Simulation summary

Formula; Symmetry; System; Theory; Result
InBiSe2; C2/c; -; r2SCAN; "lattice constant a 17.89 Å; lattice constant b 3.817 Å; lattice constant c 6.917 Å; density 7.001 g/cm³; mean distance to the nearest neighbour 2.737 Å; β of the conventional cell 104.6 °"
cesium europium telluride (CsEuTe2); P63/mmc, No. 194; -; MACE-MPA-0 (machine-learned potential); volume 43.6 Å³/atom
BaAuZn2Ga; I4mm; -; PBEsol; "elastic constant C33 85.50 GPa; elastic constant C44 24.04 GPa; Poisson's ratio (Hill average) 0.384; longitudinal speed of sound in a polycrystal 3.188 km/s; transverse speed of sound in a polycrystal 1.384 km/s; elastic Debye temperature 167.3 K"
SrAsH; R3m, No. 160; -0.75% biaxial strain in the (0001) plane; vdW-DF-cx; "hole mass (harmonic mean over directions) 0.237 m_e; energy relative to the unstrained cell 0.575 meV/atom; mean in-plane stress, positive in tension -0.571 GPa"